First-principles data

We ran HSE06+D3(BJ) on Bi at the Si position (BiSi) in InSiTe₃ (space group No. 162) (x_Bi = 8.33%) and found that its computed energy of the lowest unoccupied state relative to the highest occupied state is 0.000 eV.
We ran GGA-PBEsol on a neutral In-site vacancy (VIn) (next to 10 Ca and 2 In) in Ca₇In₃O₂ (space group No. 65) (24 atoms/cell) (remark: doubtful: it relaxed to a cell whose proportions differ from the given one's by over 8%) and found that its near-Fermi-level density of states (DOS, window half-width ≈ 0.4 eV) is 0.440 states/eV per atom.
We ran r²SCAN on Cu2AlTeSe2 (space group Cmc21) and found that its near-Fermi-level density of states (DOS, window half-width ≈ 0.4 eV) is 0.543 states/eV per atom.
We ran PET-MAD-S 1.6 (machine-learned potential) on Ag₃Pd₂Sn (space group No. 5) and found that its cell volume per atom is 17.2 Å³/atom.
We ran HSE on Co₂Al₃Si (space group No. 227) and found that its ΔE_f is -0.36 eV per atom.
When Pt at the Al position (PtAl) in cubic double perovskite Sr₂AlTaO₆ (substituted fraction x = 1/4) is calculated with TASK, the computed largest gap near E_F is 2.159 eV and the computed energy of the lowest unoccupied state relative to the highest occupied state is 0.000 eV.
When a (112̄0)-oriented surface of Cd₃HgS₂Te₂ (space group No. 156) (film 6.5 angstroms in thickness) is calculated with r²SCAN, the E_vac − E_VBM is 5.75 eV.
We ran HSE on Np₄SO₃ (space group No. 221) (remark: doubtful: it includes the strain energy of another functional's geometry) and found that its NpS–NpO mixing energy (Fm3̄m endmembers as reference) is 128.8 meV per atom.